Calculated properties

HfNb<sub>2</sub>WN<sub>4</sub> (Pmm2), (001) biaxial strain, ε = +1.5% by PBEsol => electronic density of states near the Fermi level (within about 0.2 eV) 0.205 states/eV per atom, strain energy E<sub>s</sub> 9.414 meV/atom, mean in-plane stress σ<sub>∥</sub> (positive = tensile) 9.642 GPa
TiNbWN<sub>3</sub> (Pm) by r²SCAN => atomic volume 10 Å3/atom